Calculated properties

At the RPBE ΔSCF on r²SCAN+rVV10 geometries level, a C atom (bonded to H and 2 C, and to Ir of the surface) of intact adsorbed hexafluoroacetylacetone (enol) on uncovered (111) face of iridium (adsorption density 0.98 nm⁻²) (remark: not checked against measurements) shows a core-level C 1s binding-energy shift (relative to C bonded to H and 2 C in gaseous Hhfac, after adding the adsorbate-free surface's work function) of -1.84 eV.